First-principles data

When the C(O)–Cu(i) pair in quartz (silicon(IV) oxide) (P3221) (charge 0, spin 1/2, about C1 symmetry, nucleus: O with 2 Si at 1.61 to 1.63 Å, 2.79 Å from the atom with the most spin) is calculated with r²SCAN on HSE06 geometries (remark: in a test radical the isotropic part was over 25% off the all-electron value), the isotropic ¹⁷O HFCC is -3.98 MHz and the ¹⁷O dipolar hyperfine coupling T (A∥ = a_iso + 2T) is -3.51 MHz.